PBEsol predicts that BN (F-43m) (-1% biaxial strain in the (001) plane) has a density of 3.567 g/cm³, a mean distance to the nearest neighbour of 1.554 Å, a shortest distance from B to its first shell of neighbours of 1.554 Å, a longest distance from B to its first shell of neighbours of 1.554 Å and a strain normal to the (001) plane of 0.458 %. Measurements on unstrained BN (cubic, F-43m) find a density of 3.48 g/cm³ (theoretical full density).